Computed values

[r2SCAN+rVV10] trigonal Hf2S2SeTe (P3m1) (remark: without LO-TO splitting): highest zone-center phonon frequency = 311 cm-1
[DFT (PBEsol)] tetragonal MgZnHg2S4 (I-42m) (remark: without LO-TO splitting): highest zone-center phonon frequency = 333 cm-1
[PBEsol+D3(BJ)] cubic Ag3SO4F (P-43m), under 4 GPa pressure (remark: without LO-TO splitting): highest zone-center phonon frequency = 1031 cm-1
[DFT (r2SCAN)] clinosafflorite (cobalt diarsenide), +1% uniaxial deformation along [010] (remark: without LO-TO splitting): highest zone-center phonon frequency = 319 cm-1
[DFT (PBEsol)] tetragonal AgMn2GaTe4 (I-42m) (remark: not the ground state; without LO-TO splitting): highest zone-center phonon frequency = 198 cm-1
[CAM-B3LYP+SOC] chalcopyrite-type zinc tin phosphide (remark: without LO-TO splitting): highest zone-center phonon frequency = 374 cm-1
[PET-MAD-S 1.6 (machine-learned potential)] monoclinic Pd2InF8 (C2/m), +0.5% uniaxial deformation along [010] (remark: without LO-TO splitting): highest zone-center phonon frequency = 583 cm-1
[vdW-DF-cx] half-Heusler MgPtSb, (110) in-plane biaxial strain of +1% (remark: without LO-TO splitting): highest zone-center phonon frequency = 240 cm-1
[DFT (PBEsol)] trigonal CdHgZn2Te4 (P3m1) (remark: without LO-TO splitting): highest zone-center phonon frequency = 184 cm-1
[PET-OMAD-S (machine-learned potential)] Rb3TeF (Pm-3m) (remark: without LO-TO splitting): highest zone-center phonon frequency = 173 cm-1
[DFT (r2SCAN)] orthorhombic SrHfO3 (strontium hafnate) (Cmcm), (001)-plane biaxial strain: +3%, cell clamped out of plane (remark: without LO-TO splitting): highest zone-center phonon frequency = 715 cm-1
[PET-OMat-S (machine-learned potential)] tetragonal MgNiP (P4/nmm) (remark: without LO-TO splitting): highest zone-center phonon frequency = 335 cm-1
[rVV10] monoclinic Mo3Se4TeS (Cm) (remark: without LO-TO splitting): highest zone-center phonon frequency = 396 cm-1
[hybrid DFT (HSE06)] YNiBi (P63/mmc) (remark: without LO-TO splitting): highest zone-center phonon frequency = 201 cm-1
[BEEF-vdW] monoclinic IBr (iodine monobromide) (P21/c), under 4 GPa pressure (remark: without LO-TO splitting): highest zone-center phonon frequency = 215 cm-1
[PET-OMat-S (machine-learned potential)] orthorhombic Mg2NiGa3 (Pmm2) (remark: without LO-TO splitting): highest zone-center phonon frequency = 256 cm-1
[DFT (PBEsol)] monoclinic Cs2KInBr4 (P2/m), under 4.5 GPa pressure (remark: without LO-TO splitting): highest zone-center phonon frequency = 171 cm-1
[DFT (LDA)] NiCu2Sn (P4/mmm) (remark: without LO-TO splitting): highest zone-center phonon frequency = 233 cm-1
[PET-OMAD-S (machine-learned potential)] rhombohedral Al2B4N5As (R3) (remark: without LO-TO splitting): highest zone-center phonon frequency = 1195 cm-1
[PET-OMat-S (machine-learned potential)] monoclinic Ti4MoWAl6 (C2/m), -0.8% uniaxial deformation along [010] (remark: without LO-TO splitting): highest zone-center phonon frequency = 347 cm-1
[MACE-MPA-0 (machine-learned potential)] orthorhombic La2Pd2O3N (Fmmm), in the La2Ni2O3N lattice (remark: without LO-TO splitting): highest zone-center phonon frequency = 796 cm-1
[PET-OMAD-S (machine-learned potential)] tetragonal Sb4GaNAs4 (I-4), in the In4GaNAs4 lattice (remark: without LO-TO splitting): highest zone-center phonon frequency = 344 cm-1
[DFT (PBEsol)] Ti2WRu (Fm-3m) (remark: without LO-TO splitting): highest zone-center phonon frequency = 280 cm-1
[DFT (r2SCAN)] rhombohedral PbB2SnO6 (R-3), +3% strain along [0001], no Poisson relaxation (remark: without LO-TO splitting): highest zone-center phonon frequency = 1218 cm-1